{"compound": "amorphous In-Ga-Zn oxide (In:Ga:Zn = 3:2:1)", "system": "O atom (neighbours Ga at 1.92 Å (which has 5 O), In at 2.09 Å (5 O), In at 2.16 Å (6 O), In at 2.47 Å (5 O); 3.69 Å from the defect) at an O vacancy (charge +2; the missing O was bonded to 2 In and 2 Ga; nearest metals In at 2.2 Å, Ga at 2.2 Å, Ga at 2.3 Å, In at 2.4 Å and In at 3.0 Å)", "method": "LAK with a full core hole on r2SCAN geometries", "remark": "such values missed their lab check; a learned potential made the glass; includes a lasting rearrangement of the glass", "O K-edge absorption onset shift relative to the same atom without the defect [eV]": -0.47, "shift of the intensity-weighted mean energy of the O K-edge absorption vs. the same atom with the defect absent [eV]": 0.43}